DFT results

At the r²SCAN, of the electrons alone, at long wavelengths level, rhombohedral KLiBeF$_4$ (R3, no. 146) shows a birefringence of 0.011 and a refractive index of 1.323. According to HSE06, trigonal Li$_2$In$_4$S$_5$ (P-3m1, no. 164) has a calculated least direct gap of 0.53 eV. According to r²SCAN, Li2Ca2(CO3)3 (Amm2) has a formation energy of -2.25 eV per atom. According to the Wannier-Mott model (on r²SCAN's masses and permittivity), rhombohedral CdZnSe$_2$ (R3m, no. 160) has a radius of the exciton by the Wannier-Mott model of 46.0 Å and a binding energy of the exciton by the Wannier-Mott model of 0.024 eV. At the r²SCAN, from the optical spectrum level, orthorhombic W$_2$BeB (Amm2, no. 38) (wavelength: 633, thickness: 10) shows a plasma energy of the free electrons of 6.06 eV. According to r²SCAN, tetragonal Li$_2$BePCl (P4/nmm, no. 129) has a density of 2.03 g/cm³, an energy above competing phases of 16 meV/atom and a cohesive energy of 3.54 eV/atom. In experiments on Mg3As2 (phase not stated), the formation enthalpy is -88.8 kcal/mol (298 K). At the r²SCAN level, beta-Mg3As2 (P-3m1) shows a formation energy of -0.76 eV per atom. At the r²SCAN level, K2ZnOsO6 (Fm-3m) shows a net magnetic moment of 0.00 μB per atom. At the r²SCAN level, orthorhombic Y$_4$Pt$_3$Si (Pmc2$_1$, no. 26) shows a net magnetic moment of 0.00 μB per atom. At the r²SCAN+rVV10 level, Ta2Si3Te (Cmcm) shows a net magnetic moment of 0.00 μB per atom. At the r²SCAN+D4 level, ScTeCl (Pmmn) shows a formation energy of -1.88 eV per atom. According to r²SCAN, cubic TaNbRe$_2$ (Fm-3m, no. 225) has a density of 16.55 g/cm³, an energy above competing phases of 1 meV/atom, a cohesive energy of 7.80 eV/atom and a states at Fermi level of 0.23 per eV per atom. At the r²SCAN level, Rb2ScNpO6 (Fm-3m) shows a volume of 14.6 Å³ per atom. According to TASK, tetragonal CrTiO$_5$ (P4/n, no. 85) has a calculated excess of the least direct gap over the band gap in TASK of 0.23 eV. According to r²SCAN+D4, orthorhombic Bi$_2$O$_2$S (Pnnm, no. 58) has a density of 9.03 g/cm³. According to DD-r²SCANH with spin-orbit coupling, hexagonal HgAs$_2$O$_6$ (P6$_3$/mcm, no. 193) has a calculated band gap of 3.60 eV.